DFT results

RhCuAl2 [P4mm], -1% biaxial strain in the (001) plane
functional: BLYP
theoretical E_gap: 0.0 eV

ordered Ga0.25Al0.75P0.5As0.5 [Pmm2, no. 25]
functional: RPBE+D3
theoretical E_gap: 1.4 eV